Calculated properties

Crystal & Symmetry & System & Functional & Result \\
\hline
ordered Si$_{0.5}$Sn$_{0.5}$ & P6$_{3}$mc, #186 & +1% biaxial (0001) strain at constant perpendicular cell length & DFT-PBE & average distance from each atom to its closest neighbor 2.642 Å; shortest bond length from Si to its first coordination sphere 2.642 Å; longest center-to-vertex distance in the Si coordination polyhedron 2.646 Å \\
ordered Ga$_{0.5}$Al$_{0.5}$As$_{0.5}$Sb$_{0.5}$ & R3m, #160 & uniaxially strained by +1.5% along [0001], zero transverse strain & DFT-PBEsol & average distance from each atom to its closest neighbor 2.529 Å; shortest bond length from As to its first coordination sphere 2.493 Å; longest center-to-vertex distance in the As coordination polyhedron 2.528 Å \\
B$_{2}$PN & P$\bar{4}$m2, #115 & same cell size and shape as B$_{2}$AsN & DFT-PBEsol & average distance from each atom to its closest neighbor 1.786 Å; average of the 4 shortest interatomic distances from the P site 1.939 Å \\
HfSeTe & P-6m2 & -1.5% biaxial strain in the (0001) plane, other dimensions held & rev-vdW-DF2 & average distance from each atom to its closest neighbor 2.786 Å; shortest bond length from Hf to its first coordination sphere 2.704 Å; longest center-to-vertex distance in the Hf coordination polyhedron 2.868 Å \\
PdCuSn8 & C222 & +2.4% uniaxial strain along [100], other dimensions held & DFT-PBE & average distance from each atom to its closest neighbor 2.829 Å; shortest bond length from Cu to its first coordination sphere 2.813 Å; longest center-to-vertex distance in the Cu coordination polyhedron 2.847 Å \\
Y2In3N5 & Immm & on the lattice of Y2Sc3N5 & DFT-r2SCAN & average distance from each atom to its closest neighbor 2.314 Å; average of the 6 shortest interatomic distances from the In site 2.327 Å \\
cobalt palladium silicide (CoPdSi$_{2}$) & P2$_{1}$, #4 & uniaxially strained by +2.4% along [100], zero transverse strain & DFT-PBEsol & average distance from each atom to its closest neighbor 2.394 Å; shortest bond length from Co to its first coordination sphere 2.358 Å; longest center-to-vertex distance in the Co coordination polyhedron 2.905 Å \\
titanium nickel cobalt silicide (TiNiCo$_{2}$Si$_{2}$) & P2$_{1}$/c, #14 & strained +1.2% in shear between [100] and [010] & DFT-PBEsol & average distance from each atom to its closest neighbor 2.297 Å; shortest bond length from Ti to its first coordination sphere 2.567 Å; longest center-to-vertex distance in the Ti coordination polyhedron 2.783 Å \\
CdInAlO4 & R3m & +2% uniaxial strain along [11-20], other dimensions held & DFT-PBEsol & average distance from each atom to its closest neighbor 2.005 Å; shortest bond length from Al to its first coordination sphere 1.850 Å; longest center-to-vertex distance in the Al coordination polyhedron 1.942 Å \\
Zr3Ge3N8 & R3 & +2% biaxial strain in the (0001) plane, other dimensions held & DFT-r2SCAN & average distance from each atom to its closest neighbor 1.900 Å; shortest bond length from Zr to its first coordination sphere 2.012 Å; longest center-to-vertex distance in the Zr coordination polyhedron 2.201 Å \\
ordered W$_{0.75}$Mo$_{0.25}$S$_{2}$ & P$\bar{6}$m2, #187 & strained +2.4% in shear between [0001] and [11$\bar{2}$0] & rVV10 & average distance from each atom to its closest neighbor 2.438 Å; shortest bond length from Mo to its first coordination sphere 2.434 Å; longest center-to-vertex distance in the Mo coordination polyhedron 2.436 Å \\
ordered Ba$_{0.5}$Ca$_{0.5}$RuO$_{3}$ & I$\bar{4}$2m, #121 & same cell size and shape as SrCaRu$_{2}$O$_{6}$ & DFT-r2SCAN & average distance from each atom to its closest neighbor 2.086 Å; average of the 8 shortest interatomic distances from the Ba site 2.684 Å \\